DFT (r2SCAN) run on Mg2MnH7 (space group Cmcm) finished: crystal density = 2.55 g/cm^3, energy above the convex hull of competing phases = -3 meV/atom, cohesion energy = 2.51 eV/atom
DFT (r2SCAN) run on Cu2BeZn (space group P4/mmm) finished: crystal density = 7.62 g/cm^3, energy above the convex hull of competing phases = 8 meV/atom, cohesion energy = 3.37 eV/atom, DOS at the Fermi level = 0.24 per eV per atom